Computed values

compound	symmetry	case	functional	remark	diffusion activation energy Q of Re in the c direction at 300 °C (net atomic transport, not tracer) [eV]	log10 D_Re (cm²/s) at 100 °C, ∥ c, net transport, not tracer	log10 D_Re (cm²/s) at 300 °C, ∥ c, net transport, not tracer	log10 D_Re (cm²/s) at 400 °C, ∥ c, net transport, not tracer	D_0 of Re for net transport (not tracer), ∥ c [cm²/s]	V_a of D_Re parallel to the c-axis (net-transport diffusivity, not tracer) [atomic volumes]
Re2Al	I4/mmm	0.2 at.% excess Al	r²SCAN + transition-state theory with r²SCAN vibrations	this method missed its lab check on diffusion in compounds; a lower path may exist	5.66	-78.0	-51.3	-43.9	0.03	0.78